Simulation summary

Crystal, Case, Theory, Remark, Result
low-density non-crystalline InGaZnO4 (mass density 4.75 g/cm³), "In atom (bonded to 5 O; 3.89 Å from the defect) at interstitial H (charge -1; as H on metal; nearest metals Ga at 1.6 Å, Zn at 2.1 Å, Ga at 3.2 Å, Zn at 3.4 Å and In at 3.7 Å)", r²SCAN, "not checked against measurements; a learned potential made the glass; usually not the lowest form at this charge; without the cell's charged background, about 0.2 eV higher per unit of positive charge; with the core hole its sign may differ", initial-state chemical shift of the In 1s binding energy from its mean in the defect-free film -0.35 eV; change in the atom's initial-state In 1s binding energy on introducing the defect -0.02 eV
gas-phase reaction BiEt3 → BiHEt2 + C2H4, -, ωB97M-V//PBE0-D3(BJ), not checked against measurements, "ΔH^‡(298 K), single step 236.7 kJ mol⁻¹; one-step free-energy barrier, ΔG‡, at T = 298 K and p = 1 bar 235 kJ mol⁻¹; one-step free-energy barrier, ΔG‡, at T = 500 K and p = 1 bar 234 kJ mol⁻¹; one-step free-energy barrier, ΔG‡, at T = 700 K and p = 1 bar 232 kJ mol⁻¹"
O vacancy with one extra H atom near the interface between (001)-oriented bixbyite In2O3 and an amorphous Al2O3 overlayer, "2.4 Å from interface 1, on the bixbyite In2O3 side", r²SCAN, one site in one model; not checked against measurements, "Eb(H) at constant q = +1 (vs. free H atom, Eb > 0 means bound) 3.03 eV; energy cost of removing the bound H as a free atom with EF at the conduction band edge of bixbyite-phase In2O3 2.64 eV"
Pnma Rh2Si(010) roughened by 0.5 monolayer of its own atoms on random lattice sites, "sample-averaged (N = 2), 80 Å² surface area per cell", r²SCAN, not checked against measurements; a wider cell would probably scatter more, fraction of reflected electrons with conserved in-plane wavevector 0.61; fraction of electrons undergoing interband reflection 0.59
Ge on In's site with added H near the interface of amorphous HfO2 on amorphous In2O3, 3.1 Å into the amorphous In2O3 from interface 1, HISS, one site in one model; shallow levels aren't counted, most stable defect charge state with the Fermi energy at the amorphous In2O3 valence-band edge 4 e; stable charge state with the Fermi level at the conduction band minimum of a-In2O3 2 e
clean Ir(111) surface, "surface Ir atom (bonded to 9 Ir, and to Cl of the adsorbate; 0.1 Å above the adsorbate-free surface's top heavy atom; one of 2 alike) beside intact adsorbed AlCl3, coverage 0.98 × 10¹⁴ cm⁻²", r²SCAN on r²SCAN+rVV10 geometries, -, "Bader atomic charge q(Ir) in the electronic ground state 0.05 e; Bader charge on Ir in the core-hole state, including the charge of the hole -0.10 e"
α-cristobalite SiO2(101) with 4.9 F per nm², "ligand transfer F* + SiCl2(CH3)2 → Cl* + SiFCl(CH3)2, which hands Cl to a top Si atom (originally bonded to 3 O and 1 F), 1.63 nm² cell", transition-state theory on ωB97M-V//r²SCAN+rVV10 with a CCSD(T) cluster correction, r2SCAN+rVV10 missed its lab check on barriers, "log10 of the gas-surface reaction rate per open site in s⁻¹ at 1 Torr and 150 °C, gas phase as the initial state -20.2; log10 of the gas-surface reaction rate per open site in s⁻¹ at 1 Torr and 250 °C, gas phase as the initial state -16.3; log10 of the gas-surface reaction rate per open site in s⁻¹ at 1 Torr and 350 °C, gas phase as the initial state -13.5; base-10 logarithm of the forward rate constant in s⁻¹ at 150 °C, with the adsorbed state as the initial state -13.1; base-10 logarithm of the forward rate constant in s⁻¹ at 250 °C, with the adsorbed state as the initial state -8.4; base-10 logarithm of the forward rate constant in s⁻¹ at 350 °C, with the adsorbed state as the initial state -5.2"
one Br atom on free-standing monolayer h-BN with a four-atom hole (one N and its three neighbours) whose 6 rim atoms are replaced by O, -, rev-vdW-DF2 on r²SCAN+rVV10 geometries, "r2SCAN+rVV10 missed the one such barrier measured; the atom probably desorbs more easily than it passes; partly strain, at r2SCAN+rVV10's lattice constant", ΔE‡ for passage through the sheet (from the landing site) 1.68 eV